{"formula": "clean GaAs(110) slab", "case": "surface As atom (bonded to 3 Ga, and to Hf of the adsorbate; 0.1 Å below the adsorbate-free surface's top heavy atom) beside intact adsorbed Hf(NMe2)4, surface coverage 0.74 nm⁻²", "xc": "HSE06 ΔSCF on r²SCAN+rVV10 geometries", "remark": "its lab check passed, but had no case like this", "As 3d5/2 binding energy shift relative to the substrate peak [eV]": -0.35}
{"formula": "bare In0.5Ga0.5As(110)", "case": "surface As atom (bonded to 2 Ga and In, and to Mo of the adsorbate; 0.4 Å below the adsorbate-free surface's top heavy atom) beside intact adsorbed MoO2Cl2, coverage 0.69 per nm²", "xc": "PBEsol ΔSCF on r²SCAN+rVV10 geometries", "remark": "its lab check passed, but had no case like this; the alloy is an ordered stand-in", "As 3d5/2 binding energy shift relative to the substrate peak [eV]": 0.36}